Computed values

HSE gives Y_Si in α-quartz silicon dioxide (P3221) (charge 0, spin 1/2, about C1 symmetry, nucleus: O with 1 Si at 1.58 Å and 1 Y at 2.07 Å, 2.83 Å from the atom with the most spin) an isotropic hyperfine interaction with the oxygen-17 nucleus of -9.13 MHz, a ¹⁷O dipolar hyperfine coupling T (A∥ = a_iso + 2T) of -4.72 MHz, a ¹⁷O NQCC of -2.49 MHz, an electric field gradient asymmetry parameter of 0.20, a Voronoi atomic spin population ρ of 0.026 electrons and a s-projected spin magnetization within the atom's PAW sphere of 0.001 electrons.
DD-PBE0 on HSE06 geometries predicts that interstitial Al in alpha-Al2O3 (R-3c) (charge +2, spin 1/2, about C3 symmetry, nucleus: O with 4 Al at 1.83 to 2.01 Å, 2.29 Å from the atom with the most spin, mean of 3 alike) (remark: this charge is never the stable one) has an isotropic hyperfine interaction with the oxygen-17 nucleus of -179 MHz, a ¹⁷O dipolar hyperfine coupling T (A∥ = a_iso + 2T) of -17.2 MHz, a ¹⁷O NQCC of -1.42 MHz and a Voronoi atomic spin population ρ of 0.120 electrons.
DD-PBE0 on HSE06 geometries predicts that N_i in baddeleyite-type hafnia (charge 0, spin 1/2, about C1 symmetry, nucleus: O with 4 Hf at 2.16 to 2.25 Å, 2.76 Å from the atom with the most spin) has an isotropic hyperfine interaction with the oxygen-17 nucleus of -13.9 MHz, a ¹⁷O dipolar hyperfine coupling T (A∥ = a_iso + 2T) of -4.72 MHz, a ¹⁷O NQCC of -0.78 MHz and a Voronoi atomic spin population ρ of 0.029 electrons.
HSE gives the N_O–V_O center in IGZO (InGaZnO4) (P2/m) (Ga and Zn ordered in rows, charge 0, spin 1/2, on the O site with 2 Ga and 2 Zn at a mean 1.99 Å and the O site with 2 Ga and 2 Zn at a mean 2.03 Å, about C1 symmetry, nucleus: O with 2 Ga at 1.88 to 2.07 Å and 2 Zn at 2.02 to 2.04 Å, 2.07 Å from the atom with the most spin) (remark: this charge is never the stable one) an isotropic hyperfine interaction with the oxygen-17 nucleus of -61.1 MHz, a ¹⁷O dipolar hyperfine coupling T (A∥ = a_iso + 2T) of -9.19 MHz, a ¹⁷O NQCC of 1.87 MHz, an electric field gradient asymmetry parameter of 0.86, a Voronoi atomic spin population ρ of 0.064 electrons and a s-projected spin magnetization within the atom's PAW sphere of 0.007 electrons.
DD-PBE0 on HSE06 geometries predicts that the Cu_Zn–N_O center in wurtzite zinc(II) oxide (charge +2, spin 1, about Cs symmetry, nucleus: O with 1 Cu at 1.85 Å and 3 Zn at 1.96 to 2.00 Å, 2.99 Å from the atom with the most spin, mean of 2 alike) has an isotropic hyperfine interaction with the oxygen-17 nucleus of -10.9 MHz, a ¹⁷O dipolar hyperfine coupling T (A∥ = a_iso + 2T) of -6.71 MHz, a ¹⁷O NQCC of -1.12 MHz and a Voronoi atomic spin population ρ of 0.071 electrons.
HSE predicts that Fe_Si in disilicon dinitride oxide (Si2N2O) (Cmc21) (charge -2, spin 2, about C1 symmetry, nucleus: O with 1 Si at 1.56 Å and 1 Fe at 1.88 Å, 1.88 Å from the atom with the most spin) has an isotropic hyperfine interaction with the oxygen-17 nucleus of -9.60 MHz, a ¹⁷O dipolar hyperfine coupling T (A∥ = a_iso + 2T) of -1.12 MHz, a ¹⁷O NQCC of -2.39 MHz, an electric field gradient asymmetry parameter of 0.11, a Voronoi atomic spin population ρ of 0.091 electrons and a s-projected spin magnetization within the atom's PAW sphere of 0.004 electrons.
PBEsol on HSE06 geometries predicts that V_Ga in monoclinic gallium(III) oxide (charge +2, spin 3/2, on the Ga site with 4 O at a mean 1.84 Å, about C1 symmetry, nucleus: O with 1 O at 1.31 Å, 6.47 Å from the atom with the most spin) (remark: a lower, rearranged state exists; the state is in doubt; the ground state is unsure) has an isotropic hyperfine interaction with the oxygen-17 nucleus of -8.52 MHz, a ¹⁷O dipolar hyperfine coupling T (A∥ = a_iso + 2T) of -29.2 MHz, a ¹⁷O NQCC of 14.1 MHz and a Voronoi atomic spin population ρ of 0.589 electrons.
PBEsol on HSE06 geometries gives the V_O–V_O center in HZO (HfZrO4) (Pc) (polar orthorhombic phase, Hf and Zr in alternate (001) planes, charge -1, spin 1/2, on the O site with 2 Hf and 2 Zr at a mean 2.19 Å and the O site with 2 Hf and 2 Zr at a mean 2.19 Å, about C1 symmetry, nucleus: O with 2 Hf at 2.04 to 2.13 Å and 1 Zr at 2.16 Å, 3.22 Å from the atom with the most spin) (remark: this charge is never the stable one) an isotropic hyperfine interaction with the oxygen-17 nucleus of -6.16 MHz, a ¹⁷O dipolar hyperfine coupling T (A∥ = a_iso + 2T) of -1.48 MHz, a ¹⁷O NQCC of 1.07 MHz and a Voronoi atomic spin population ρ of 0.023 electrons.